With r²SCAN+rVV10, we obtain for trigonal Ca2Tl6N (P-3m1, no. 164) a charge-current spin polarization Pj (majority spin positive) of 0.0 %, a square root of the Fermi-surface average of v_F² of 7.76 10⁵ m/s, a ρλ product of 24.6 10⁻¹⁶ Ω m², a ρλ along the best axis of 16.5 10⁻¹⁶ Ω m² and a largest principal value of the plasma frequency tensor of 5.15 eV.

Calculations on orthorhombic LaCu4PO (Cmcm, no. 63) with r²SCAN+rVV10 yield a charge-current spin polarization Pj (majority spin positive) of 0.0 %, a square root of the Fermi-surface average of v_F² of 5.82 10⁵ m/s, a smallest unscreened plasma frequency for any polarisation direction of 0.30 eV, a ρλ product of 25.7 10⁻¹⁶ Ω m², a ρλ along the best axis of 15.2 10⁻¹⁶ Ω m² and a largest principal value of the plasma frequency tensor of 4.72 eV.

With r²SCAN, we obtain for Nb4TcTe4 (I4/m) a charge-current spin polarization Pj (majority spin positive) of 0.0 %, a smallest unscreened plasma frequency for any polarisation direction of 1.61 eV, a largest principal value of the plasma frequency tensor of 1.76 eV, a ρλ product of 38.2 10⁻¹⁶ Ω m², a ρλ along the best axis of 31.8 10⁻¹⁶ Ω m² and a ρλ figure of merit along the least favorable axis of 42.5 10⁻¹⁶ Ω m².

Calculations on tetragonal Cs3Rh6Bi2As4 (I4/mmm, no. 139) with r²SCAN yield a charge-current spin polarization Pj (majority spin positive) of 0.0 %, a smallest unscreened plasma frequency for any polarisation direction of 0.70 eV, a largest principal value of the plasma frequency tensor of 3.68 eV, a ρλ product of 28.8 10⁻¹⁶ Ω m², a ρλ along the best axis of 19.6 10⁻¹⁶ Ω m² and a ρλ figure of merit along the least favorable axis of 456.5 10⁻¹⁶ Ω m².

Calculations on Sc2RuIn (P4/mmm) with r²SCAN yield a charge-current spin polarization Pj (majority spin positive) of 0.0 %, a smallest unscreened plasma frequency for any polarisation direction of 3.71 eV, a largest principal value of the plasma frequency tensor of 5.35 eV, a ρλ product of 18.2 10⁻¹⁶ Ω m², a ρλ along the best axis of 12.4 10⁻¹⁶ Ω m² and a ρλ figure of merit along the least favorable axis of 23.6 10⁻¹⁶ Ω m².

Calculations on orthorhombic Lu3Ru2Ge3 (Cmcm, no. 63) with r²SCAN yield a charge-current spin polarization Pj (majority spin positive) of 0.0 %, a smallest unscreened plasma frequency for any polarisation direction of 1.71 eV, a largest principal value of the plasma frequency tensor of 2.98 eV, a ρλ product of 33.3 10⁻¹⁶ Ω m², a ρλ along the best axis of 21.0 10⁻¹⁶ Ω m² and a ρλ figure of merit along the least favorable axis of 55.7 10⁻¹⁶ Ω m².

With r²SCAN+rVV10, we obtain for tetragonal Ti2Au2Cd5 (I4/mmm, no. 139) a charge-current spin polarization Pj (majority spin positive) of 0.0 %, a square root of the Fermi-surface average of v_F² of 7.71 10⁵ m/s, a smallest unscreened plasma frequency for any polarisation direction of 3.05 eV, a ρλ product of 17.5 10⁻¹⁶ Ω m², a ρλ along the best axis of 14.3 10⁻¹⁶ Ω m² and a ρλ figure of merit along the least favorable axis of 31.4 10⁻¹⁶ Ω m².

Calculations on trigonal TaPb4Se2 (P3m1, no. 156) with r²SCAN+rVV10 yield a charge-current spin polarization Pj (majority spin positive) of 0.0 %, a square root of the Fermi-surface average of v_F² of 8.78 10⁵ m/s, a smallest unscreened plasma frequency for any polarisation direction of 2.05 eV, a ρλ product of 16.0 10⁻¹⁶ Ω m², a ρλ along the best axis of 11.4 10⁻¹⁶ Ω m² and a ρλ figure of merit along the least favorable axis of 82.2 10⁻¹⁶ Ω m².

With r²SCAN, we obtain for cubic MgAuSb (F-43m, no. 216) a charge-current spin polarization Pj (majority spin positive) of 0.0 %, a smallest unscreened plasma frequency for any polarisation direction of 2.59 eV, a largest principal value of the plasma frequency tensor of 2.59 eV, a ρλ product of 51.6 10⁻¹⁶ Ω m², a ρλ along the best axis of 51.6 10⁻¹⁶ Ω m² and a ρλ figure of merit along the least favorable axis of 51.6 10⁻¹⁶ Ω m².

With r²SCAN+rVV10, we obtain for hexagonal K2Ni3As3 (P-6m2, no. 187) a charge-current spin polarization Pj (majority spin positive) of 0.0 %, a square root of the Fermi-surface average of v_F² of 3.33 10⁵ m/s, a smallest unscreened plasma frequency for any polarisation direction of 0.90 eV, a ρλ product of 22.1 10⁻¹⁶ Ω m², a ρλ along the best axis of 8.4 10⁻¹⁶ Ω m² and a ρλ figure of merit along the least favorable axis of 118.3 10⁻¹⁶ Ω m².

With r²SCAN, we obtain for trigonal K2Lu3Zn6Ge4 (P3m1, no. 156) a charge-current spin polarization Pj (majority spin positive) of 0.0 %, a smallest unscreened plasma frequency for any polarisation direction of 0.86 eV, a largest principal value of the plasma frequency tensor of 2.48 eV, a ρλ product of 51.0 10⁻¹⁶ Ω m², a ρλ along the best axis of 37.1 10⁻¹⁶ Ω m² and a ρλ figure of merit along the least favorable axis of 206.1 10⁻¹⁶ Ω m².

With r²SCAN, we obtain for antiperovskite Sc3InB (Pm-3m) a charge-current spin polarization Pj (majority spin positive) of 0.0 %.

With r²SCAN, we obtain for tetragonal Mn2Pd4As (I4/mmm, no. 139) a charge-current spin polarization Pj (majority spin positive) of 0.0 %, a smallest unscreened plasma frequency for any polarisation direction of 2.52 eV, a largest principal value of the plasma frequency tensor of 3.63 eV, a ρλ product of 26.4 10⁻¹⁶ Ω m², a ρλ along the best axis of 22.2 10⁻¹⁶ Ω m² and a ρλ figure of merit along the least favorable axis of 42.4 10⁻¹⁶ Ω m².

With r²SCAN+rVV10, we obtain for orthorhombic CaAu (Cmcm, no. 63) a charge-current spin polarization Pj (majority spin positive) of 0.0 %, a square root of the Fermi-surface average of v_F² of 5.98 10⁵ m/s, a smallest unscreened plasma frequency for any polarisation direction of 4.05 eV, a ρλ product of 13.8 10⁻¹⁶ Ω m², a ρλ along the best axis of 9.9 10⁻¹⁶ Ω m² and a ρλ figure of merit along the least favorable axis of 19.3 10⁻¹⁶ Ω m².

With r²SCAN, we obtain for hexagonal YAuSn (P63mc, no. 186) a charge-current spin polarization Pj (majority spin positive) of 0.0 %, a smallest unscreened plasma frequency for any polarisation direction of 1.01 eV, a largest principal value of the plasma frequency tensor of 1.75 eV, a ρλ product of 115.8 10⁻¹⁶ Ω m², a ρλ along the best axis of 97.3 10⁻¹⁶ Ω m² and a ρλ figure of merit along the least favorable axis of 187.4 10⁻¹⁶ Ω m².

Calculations on cubic Ru2VSi (Fm-3m, no. 225) with r²SCAN yield a charge-current spin polarization Pj (majority spin positive) of 0.0 %, a smallest unscreened plasma frequency for any polarisation direction of 2.18 eV, a largest principal value of the plasma frequency tensor of 2.18 eV, a ρλ product of 23.5 10⁻¹⁶ Ω m², a ρλ along the best axis of 23.5 10⁻¹⁶ Ω m² and a ρλ figure of merit along the least favorable axis of 23.5 10⁻¹⁶ Ω m².

With GGA-PBEsol, we obtain for hexagonal Ba3TlN (P63/mmc, no. 194) a charge-current spin polarization Pj (majority spin positive) of 0.0 %.

With GGA-PBEsol, we obtain for tetragonal NbGeSb (P4/nmm, no. 129) a charge-current spin polarization Pj (majority spin positive) of 0.0 % and a plasma energy ratio max(ħω_p)/min(ħω_p) of 1.04.

Calculations on hexagonal PrPd2In (P63/mmc, no. 194) with r²SCAN+rVV10 yield a charge-current spin polarization Pj (majority spin positive) of 0.0 %, a square root of the Fermi-surface average of v_F² of 6.01 10⁵ m/s, a smallest unscreened plasma frequency for any polarisation direction of 3.85 eV, a ρλ product of 13.7 10⁻¹⁶ Ω m², a ρλ along the best axis of 11.9 10⁻¹⁶ Ω m² and a ρλ figure of merit along the least favorable axis of 19.7 10⁻¹⁶ Ω m².

Calculations on Sc2W2AlC2N (P63/mmc) with r²SCAN yield a charge-current spin polarization Pj (majority spin positive) of 0.0 %, a smallest unscreened plasma frequency for any polarisation direction of 1.26 eV, a largest principal value of the plasma frequency tensor of 1.88 eV, a ρλ product of 39.3 10⁻¹⁶ Ω m², a ρλ along the best axis of 32.0 10⁻¹⁶ Ω m² and a ρλ figure of merit along the least favorable axis of 72.0 10⁻¹⁶ Ω m².

With r²SCAN+rVV10, we obtain for rhombohedral Zr3O (R-3c, no. 167) a charge-current spin polarization Pj (majority spin positive) of 0.0 %, a square root of the Fermi-surface average of v_F² of 3.08 10⁵ m/s, a smallest unscreened plasma frequency for any polarisation direction of 1.75 eV, a ρλ product of 34.5 10⁻¹⁶ Ω m², a ρλ along the best axis of 21.1 10⁻¹⁶ Ω m² and a ρλ figure of merit along the least favorable axis of 50.8 10⁻¹⁶ Ω m².

Calculations on hexagonal Li2Zn5 (P6/mmm, no. 191) with r²SCAN+rVV10 yield a charge-current spin polarization Pj (majority spin positive) of 0.0 %, a square root of the Fermi-surface average of v_F² of 10.55 10⁵ m/s, a smallest unscreened plasma frequency for any polarisation direction of 6.61 eV, a ρλ product of 12.3 10⁻¹⁶ Ω m², a ρλ along the best axis of 12.2 10⁻¹⁶ Ω m² and a ρλ figure of merit along the least favorable axis of 12.4 10⁻¹⁶ Ω m².

With r²SCAN+rVV10, we obtain for orthorhombic Ca2Ni(CN2)N (Pmmm, no. 47) a charge-current spin polarization Pj (majority spin positive) of 0.0 %, a square root of the Fermi-surface average of v_F² of 5.25 10⁵ m/s, a smallest unscreened plasma frequency for any polarisation direction of 0.31 eV, a ρλ product of 26.1 10⁻¹⁶ Ω m², a ρλ along the best axis of 9.2 10⁻¹⁶ Ω m² and an ωp,max of 5.29 eV.

Calculations on orthorhombic Zr2PtN (Cmcm, no. 63) with r²SCAN yield a charge-current spin polarization Pj (majority spin positive) of 0.0 %, a smallest unscreened plasma frequency for any polarisation direction of 3.01 eV, a largest principal value of the plasma frequency tensor of 5.16 eV, a ρλ product of 11.9 10⁻¹⁶ Ω m², a ρλ along the best axis of 8.8 10⁻¹⁶ Ω m² and a ρλ figure of merit along the least favorable axis of 19.3 10⁻¹⁶ Ω m².